Computed values

| Formula | Space group | Method | Result | measured |
|---|---|---|---|---|
| In3SiF7 | Cm | r²SCAN+rVV10 shifted to the HSE06 gap | refractive index at 589 nm (at 50° from a) 2.01; refractive index at 589 nm (along b) 2.16; refractive index at 589 nm (at 24° from c) 2.20 | - |
| CsInNpBr6 | P312 | r²SCAN+rVV10 shifted to the HSE06 gap | refractive index at 589 nm (across c) 1.02; refractive index at 589 nm (along c) 1.86 | - |
| AgBi6O4(PO4)4 | P-1 | r²SCAN shifted to the HSE06 gap | refractive index at 589 nm (at 18° from a) 2.04; refractive index at 589 nm (at 33° from b) 2.23; refractive index at 589 nm (at 21° from c) 2.45 | - |
| antimony thiophosphate | C2221 | r²SCAN+rVV10 shifted to the HSE06 gap | refractive index at 589 nm (along a) 2.75; refractive index at 589 nm (along b) 2.90; refractive index at 589 nm (along c) 3.01 | - |
| MgH2F6 | C2/c | r²SCAN shifted to the HSE06 gap | refractive index at 589 nm (at 16° from c) 1.28; refractive index at 589 nm (along b) 1.35; refractive index at 589 nm (at 33° from a) 1.42 | - |
| KSc(SeO3)2 | Pnma | r²SCAN shifted to the HSE06 gap | refractive index at 589 nm (along a) 1.77; refractive index at 589 nm (along b) 1.90; refractive index at 589 nm (along c) 1.85 | - |
| CsSO3Cl | P21/c | r²SCAN shifted to the HSE06 gap | refractive index at 589 nm (at 31° from a) 1.60; refractive index at 589 nm (along b) 1.63; refractive index at 589 nm (at 54° from c) 1.68 | - |
| Pa2MoO6 | I4/mmm | r²SCAN shifted to the HSE06 gap | refractive index at 589 nm (across c) 2.05; refractive index at 589 nm (along c) 1.27 | - |
| ordered Rb0.75Li0.25Si | Pnma | r²SCAN shifted to the HSE06 gap | refractive index at 589 nm (along a) 3.33; refractive index at 589 nm (along b) 3.53; refractive index at 589 nm (along c) 3.13 | - |
| NaNiPS4 | I4/mcm | r²SCAN shifted to the HSE06 gap | refractive index at 589 nm (across c) 2.06; refractive index at 589 nm (along c) 2.55 | - |
| RbSb(CO3)2 | C2/c | r²SCAN shifted to the HSE06 gap | refractive index at 589 nm (at 19° from c) 1.65; refractive index at 589 nm (along b) 1.71; refractive index at 589 nm (at 44° from a) 1.76 | - |
| germanium monoxide | P212121 | r²SCAN shifted to the HSE06 gap | refractive index at 589 nm (along a) 2.50; refractive index at 589 nm (along b) 2.92; refractive index at 589 nm (along c) 2.61 | GeO (amorphous): refractive index 1.78 |
| KNpH2Br8 | P-1 | r²SCAN+rVV10 shifted to the HSE06 gap | refractive index at 589 nm (at 42° from c) 2.04; refractive index at 589 nm (nearly perpendicular to the ac plane) 2.13; refractive index at 589 nm (at 45° from a) 2.16 | - |
| Tl3La2USe6 | C2/m | r²SCAN+rVV10 shifted to the HSE06 gap | refractive index at 589 nm (at 27° from a) 2.51; refractive index at 589 nm (at 27° from b) 2.64; refractive index at 589 nm (nearly perpendicular to the ab plane) 2.92 | - |
| Cs2PdICl3 | Amm2 | r²SCAN+rVV10 shifted to the HSE06 gap | refractive index at 589 nm (along a) 1.67; refractive index at 589 nm (along b) 1.88; refractive index at 589 nm (along c) 1.98 | - |
| Na2MgNpSe4 | P2/m | r²SCAN shifted to the HSE06 gap | refractive index at 589 nm (at 35° from c) 2.45; refractive index at 589 nm (along b) 2.70; refractive index at 589 nm (at 16° from a) 2.74 | - |
| MgMn2SnO6 | R3 | r²SCAN+U shifted to the HSE06 gap | refractive index at 589 nm (across c) 3.28; refractive index at 589 nm (along c) 3.97 | - |
| MgCrPaO6 | C2 | r²SCAN shifted to the HSE06 gap | refractive index at 589 nm (along b) 2.34; refractive index at 589 nm (at 39° from c) 2.51; refractive index at 589 nm (at 36° from a) 2.94 | - |
| Ca2MgPoO6 | P21/c | r²SCAN shifted to the HSE06 gap | refractive index at 589 nm (at 6° from c) 2.05; refractive index at 589 nm (along b) 2.05; refractive index at 589 nm (nearly perpendicular to the bc plane) 2.07 | - |
| ZnHfTeO6 | P-31c | r²SCAN shifted to the HSE06 gap | refractive index at 589 nm (across c) 2.06; refractive index at 589 nm (along c) 1.93 | - |
| K2NaO(NO2) | I4cm | r²SCAN shifted to the HSE06 gap | refractive index at 589 nm (across c) 1.53; refractive index at 589 nm (along c) 1.91 | - |
| Rb3CuSi4 | Pmmn | r²SCAN shifted to the HSE06 gap | refractive index at 589 nm (along a) 3.04; refractive index at 589 nm (along b) 2.93; refractive index at 589 nm (along c) 4.29 | - |
| KAlGe2O6 | C2/c | r²SCAN shifted to the HSE06 gap | refractive index at 589 nm (at 10° from a) 1.61; refractive index at 589 nm (along b) 1.62; refractive index at 589 nm (nearly perpendicular to the ab plane) 1.63 | - |
| KNiFe2Br8 | P1 | r²SCAN+U+rVV10 shifted to the HSE06 gap | refractive index at 589 nm (at 38° from c) 2.11; refractive index at 589 nm (at 54° from a) 2.13; refractive index at 589 nm (at 52° from c) 2.16 | - |
| RbSmGeS4 | P21/m | r²SCAN+rVV10 shifted to the HSE06 gap | refractive index at 589 nm (at 33° from c) 2.24; refractive index at 589 nm (along b) 2.28; refractive index at 589 nm (at 14° from a) 2.35 | - |
| Ca2ZnMoN4 | Pmn21 | r²SCAN shifted to the HSE06 gap | refractive index at 589 nm (along a) 2.63; refractive index at 589 nm (along b) 2.47; refractive index at 589 nm (along c) 2.52 | - |
| LiBiTi2O6 | R3 | r²SCAN shifted to the HSE06 gap | refractive index at 589 nm (across c) 2.51; refractive index at 589 nm (along c) 2.35 | - |
| Li5PaS5 | C2/m | r²SCAN shifted to the HSE06 gap | refractive index at 589 nm (at 29° from a) 2.34; refractive index at 589 nm (at 49° from c) 2.37; refractive index at 589 nm (along b) 2.39 | - |
| Ca2GdRuO6 | Pc | r²SCAN shifted to the HSE06 gap | refractive index at 589 nm (nearly perpendicular to the bc plane) 2.27; refractive index at 589 nm (along b) 2.33; refractive index at 589 nm (at 9° from c) 2.34 | - |
| Bi2Si3O9 | P63/m | r²SCAN shifted to the HSE06 gap | refractive index at 589 nm (across c) 1.87; refractive index at 589 nm (along c) 1.83 | - |
| Sr2BiInS5 | Cmc21 | r²SCAN shifted to the HSE06 gap + spin-orbit coupling | refractive index at 589 nm (along a) 3.00; refractive index at 589 nm (along b) 2.81; refractive index at 589 nm (along c) 2.90 | - |
| Sr2GdRuO6 | C2/m | r²SCAN shifted to the HSE06 gap | refractive index at 589 nm (at 24° from c) 2.37; refractive index at 589 nm (at 19° from b) 2.38; refractive index at 589 nm (at 51° from a) 2.39 | - |